Computed values

When an O atom (bonded to 3 In and 1 Zn at 1.95 to 2.24 Å) in amorphous In-Ga-Zn-O (In:Ga:Zn = 4:1:1) (quenched sample no. 3, free of defects) is calculated with DFT-r2SCAN (remark: such values missed their lab check; a learned potential made the glass), the ¹⁷O quadrupole coupling C_Q (eQV_zz/h) is 1.74 MHz and the asymmetry parameter of the nuclear quadrupole interaction is 0.77.

We ran DD-RSH-CAM on Ce on Pb's site in Pb2ZrTiO6 in R3m (on the 3a site with 9 O neighbours at a mean 2.77 Å) (remark: not checked against measurements) and found that its ZPL (e⁻ capture at q = +2) is 3.04 eV, its relaxation energy for electron capture in charge state +2 is 1.52 eV, its mean phonon energy E_ph for capture of an electron by the +2 charge state is 63 meV, its classical CC-diagram barrier to nonradiative electron trapping by a defect of charge +2 is 0.38 eV, its photoluminescence peak energy for radiative recombination of a conduction-band electron with the defect in charge state +2 is 1.52 eV and its luminescence band width at room temperature for capture of an electron by the defect with charge +2 is 0.79 eV.